1. Rb2K2OsO4 in C2/m: r2SCAN cohesive energy Ec including the spin-orbit interaction 3.92 eV per atom
2. LiMnIrH6 in F-43m: r2SCAN cohesive energy Ec including the spin-orbit interaction 3.14 eV per atom
3. Rb3OsH7 in Fmm2: r2SCAN cohesive energy Ec including the spin-orbit interaction 2.72 eV per atom
4. WO3 in R-3c: r2SCAN cohesive energy Ec including the spin-orbit interaction 6.29 eV per atom [expt.: WO3 (P21/c): cohesive energy 2439.8 kJ/mol (enthalpy of atomisation at 298.15 K)]
5. RbLiOsCl6 in P312: r2SCAN+rVV10 cohesive energy Ec including the spin-orbit interaction 3.41 eV per atom
6. Pt(NH3)2(OH)Cl·H2O in P2_1/c: r2SCAN+rVV10 cohesive energy Ec including the spin-orbit interaction 3.56 eV per atom
7. ZrV4W in F-43m: r2SCAN cohesive energy Ec including the spin-orbit interaction 5.26 eV per atom
8. ZrIrP in P-62m: r2SCAN cohesive energy Ec including the spin-orbit interaction 6.30 eV per atom
9. Hf2Fe2CoRhAl2 in P-4m2: r2SCAN cohesive energy Ec including the spin-orbit interaction 5.31 eV per atom
10. KAlW2O8 in P-3m1: r2SCAN cohesive energy Ec including the spin-orbit interaction 6.08 eV per atom
11. Na6PtF12 in P-1: r2SCAN cohesive energy Ec including the spin-orbit interaction 3.48 eV per atom
12. YIrZn4 in F-43m: r2SCAN cohesive energy Ec including the spin-orbit interaction 3.21 eV per atom